DFT results

tantalum digermanide (I4/mcm) by DFT-r2SCAN => ρλ figure of merit for c-axis transport 9.682 10⁻¹⁶ Ω m²
Ti3MoAl2 (P-3m1) by DFT-r2SCAN => ρλ figure of merit for c-axis transport 47.82 10⁻¹⁶ Ω m²
LuPd2Ge2 (I4/mmm) by DFT-r2SCAN => ρλ figure of merit for c-axis transport 7.583 10⁻¹⁶ Ω m²
NbTiN (P4/nmm) by DFT-r2SCAN => ρλ figure of merit for c-axis transport 88.36 10⁻¹⁶ Ω m²
ZrNiP (P6_3/mmc) by DFT-r2SCAN => ρλ figure of merit for c-axis transport 11.38 10⁻¹⁶ Ω m²
B11 AgTi (P4/nmm) by DFT-PBEsol => ρλ figure of merit for c-axis transport 18.87 10⁻¹⁶ Ω m²
CaZnCu (P4/nmm) by DFT-PBEsol => ρλ figure of merit for c-axis transport 22.23 10⁻¹⁶ Ω m²
V2Ni2GeSi (P4mm) by DFT-r2SCAN => ρλ figure of merit for c-axis transport 7.063 10⁻¹⁶ Ω m²
Ni3In2Ag (P6/mmm) by DFT-r2SCAN => ρλ figure of merit for c-axis transport 6.925 10⁻¹⁶ Ω m²
SrCd2Al3 (P6/mmm) by DFT-r2SCAN => ρλ figure of merit for c-axis transport 11.61 10⁻¹⁶ Ω m²
ordered Hf0.5Zr1.5Zn (P4mm) by DFT-r2SCAN => ρλ figure of merit for c-axis transport 23.28 10⁻¹⁶ Ω m²
ZrPd2P2 (P-3m1) by DFT-r2SCAN => ρλ figure of merit for c-axis transport 7.955 10⁻¹⁶ Ω m²
PdIn2 (P4/nmm) by DFT-r2SCAN => ρλ figure of merit for c-axis transport 33.13 10⁻¹⁶ Ω m²
Y2ZrRh3 (P-3m1) by DFT-r2SCAN => ρλ figure of merit for c-axis transport 14.75 10⁻¹⁶ Ω m²
TiNbAs (P4/nmm), in the ScNbAs lattice by DFT-PBEsol => ρλ figure of merit for c-axis transport 22.07 10⁻¹⁶ Ω m²
ScPt2Al3 (P6/mmm) by DFT-r2SCAN => ρλ figure of merit for c-axis transport 12.97 10⁻¹⁶ Ω m²
Ta2W3Ge (R-3m) by DFT-r2SCAN => ρλ figure of merit for c-axis transport 30.87 10⁻¹⁶ Ω m²
InGeSbTe3 (P3m1), on the lattice of InGeGaTe3 by DFT-PBEsol => ρλ figure of merit for c-axis transport 87.69 10⁻¹⁶ Ω m²
Ti2HfMo2 (R-3m), in the Ti2TaMo2 lattice by DFT-r2SCAN => ρλ figure of merit for c-axis transport 7.346 10⁻¹⁶ Ω m²
AlB2-type hafnium diboride (P6/mmm) by DFT-PBEsol => ρλ figure of merit for c-axis transport 23.20 10⁻¹⁶ Ω m²
SrNiSn3 (I4mm) by DFT-PBEsol => ρλ figure of merit for c-axis transport 23.30 10⁻¹⁶ Ω m²
TaTiVN3 (P-6) by DFT-r2SCAN => ρλ figure of merit for c-axis transport 14.50 10⁻¹⁶ Ω m²
YRu2GeSi (I4mm) by DFT-r2SCAN => ρλ figure of merit for c-axis transport 10.47 10⁻¹⁶ Ω m²
Zr2AlSb3 (P-4m2) by DFT-r2SCAN => ρλ figure of merit for c-axis transport 131.0 10⁻¹⁶ Ω m²
TaZn (P4/mmm) by DFT-r2SCAN => ρλ figure of merit for c-axis transport 23.46 10⁻¹⁶ Ω m²
Zr2V3Ir (R-3m) by DFT-r2SCAN => ρλ figure of merit for c-axis transport 18.56 10⁻¹⁶ Ω m²
BaSn3Pd (I4mm) by DFT-r2SCAN => ρλ figure of merit for c-axis transport 26.06 10⁻¹⁶ Ω m²
CaTiPd2 (P4/mmm), in the CaTiNi2 lattice by DFT-PBEsol => ρλ figure of merit for c-axis transport 11.26 10⁻¹⁶ Ω m²
BaMgCu (P4/nmm) by DFT-r2SCAN => ρλ figure of merit for c-axis transport 24.11 10⁻¹⁶ Ω m²
Ti3InZn2 (P4/mmm) by DFT-r2SCAN => ρλ figure of merit for c-axis transport 20.71 10⁻¹⁶ Ω m²
SrMgGa4 (P6/mmm) by DFT-PBEsol => ρλ figure of merit for c-axis transport 16.13 10⁻¹⁶ Ω m²
SrPt2SiAl (I-4m2) by DFT-r2SCAN => ρλ figure of merit for c-axis transport 32.25 10⁻¹⁶ Ω m²